compound  space group  case  functional  remark  ΔE_sub [eV]
MgVO3  Cmcm  Ga substituting for Mg, 1 in 6  HSE06  doubtful: it includes the strain energy of another functional's geometry  3.30